Computed values

crystal  theory  remark  energy of the substitutional Th above the most stable state of Th there [eV]  energy of the pair of substitutional Th and a vacancy on Ir sites above the most stable state of Th there [eV]
thorium grain boundary diffusion in fcc iridium at the Σ9 (221)[1$\bar{1}$0] symmetric tilt GB  PBEsol  the same calculation in r2SCAN missed its lab check  0.98  0.00